[LAK on r2SCAN geometries] amorphous oxide with a metal composition of In:Ga:Zn = 1:4:1, Ga atom (bonded to 4 O; 2.34 Å from the defect) at interstitial H (charge +1; as a hydroxyl; nearest metals Ga at 2.3 Å, In at 2.8 Å, Ga at 3.0 Å, Zn at 3.1 Å and Ga at 3.2 Å) (remark: such values missed their lab check; a learned potential made the glass; includes a lasting rearrangement of the glass): quadrupole coupling C_Q of ⁷¹Ga = 18.1 MHz
[LAK on r2SCAN geometries] amorphous Ga-Zn oxide (Ga:Zn = 5:1), Ga atom (bonded to 5 O; to 4 O without the defect; 2.49 Å from the defect) at interstitial H (charge -1; as a hydroxyl; nearest metals Ga at 2.4 Å, Ga at 2.5 Å, Zn at 2.8 Å, Ga at 2.9 Å and Ga at 3.0 Å) (remark: such values missed their lab check; a learned potential made the glass; metals trap two of the electrons; includes a lasting rearrangement of the glass): quadrupole coupling C_Q of ⁷¹Ga = 10.8 MHz
[DFT-r2SCAN] indium gallium oxide (amorphous, 1 In per 2 Ga), Ga atom (neighbours O at 1.79, 1.82 and 1.84 Å; H at 1.63 Å; nearest metal In at 3.06 Å; 1.63 Å from the defect) at interstitial H (charge -1; as H on metal; nearest metals Ga at 1.6 Å, In at 1.9 Å, Ga at 2.9 Å, Ga at 3.3 Å and In at 3.6 Å) (remark: such values missed their lab check; a learned potential made the glass; usually not the lowest form at this charge): quadrupole coupling C_Q of ⁷¹Ga = 15.6 MHz, field-gradient asymmetry η = 0.27
[DFT-r2SCAN] amorphous form of Ga2O3, Ga atom (bonded to 6 O; 2.61 Å from the defect) at interstitial H (charge -1; as a hydroxyl; nearest metals Ga at 2.4 Å, Ga at 2.6 Å, Ga at 2.8 Å, Ga at 2.8 Å and Ga at 2.9 Å) (remark: such values missed their lab check; a learned potential made the glass; metals trap two of the electrons): quadrupole coupling C_Q of ⁷¹Ga = 12.8 MHz, field-gradient asymmetry η = 0.53
[DFT-r2SCAN] amorphous Ga-Zn oxide (Ga:Zn = 2:1), Ga atom (bonded to 4 O; 3.82 Å from the defect) at an O vacancy (charge +2; the missing O was bonded to 2 Ga and 1 Zn; nearest metals Zn at 2.2 Å, Ga at 2.7 Å, Ga at 3.3 Å, Ga at 3.5 Å and Zn at 3.5 Å) (remark: such values missed their lab check; a learned potential made the glass): quadrupole coupling C_Q of ⁷¹Ga = -10.7 MHz, field-gradient asymmetry η = 0.86
[DFT-r2SCAN] indium gallium oxide (amorphous, 1 In per 5 Ga), Ga atom (bonded to 5 O; 2.59 Å from the defect) at interstitial H (charge +1; as a hydroxyl; nearest metals Ga at 2.5 Å, In at 2.6 Å, Ga at 2.6 Å, In at 2.6 Å and Ga at 2.7 Å) (remark: such values missed their lab check; a learned potential made the glass): quadrupole coupling C_Q of ⁷¹Ga = 9.3 MHz, field-gradient asymmetry η = 0.86
[DFT-r2SCAN] amorphous oxide with a metal composition of In:Ga:Zn = 2:3:1, Ga atom (neighbours O at 1.82, 1.82, 1.85 and 1.88 Å; nearest metal Zn at 2.95 Å; 2.29 Å from the defect) at interstitial H (charge +1; as a hydroxyl; nearest metals Ga at 2.3 Å, Ga at 2.5 Å, Ga at 2.5 Å, Ga at 2.9 Å and Zn at 3.0 Å) (remark: such values missed their lab check; a learned potential made the glass; includes a lasting rearrangement of the glass): quadrupole coupling C_Q of ⁷¹Ga = -19.6 MHz, field-gradient asymmetry η = 0.41
[HSE06 on r2SCAN geometries] amorphous InGaZnO4 generated with a cooling rate of 3 K/ps, Ga atom (bonded to 4 O; 3.54 Å from the defect) at an O vacancy holding one H (charge +1; as H on metal; the missing O was bonded to 1 In, 1 Ga and 1 Zn; nearest metals Ga at 1.9 Å, Zn at 1.9 Å, In at 2.2 Å, Ga at 3.5 Å and Ga at 3.5 Å) (remark: such values missed their lab check; a learned potential made the glass): quadrupole coupling C_Q of ⁷¹Ga = 15.2 MHz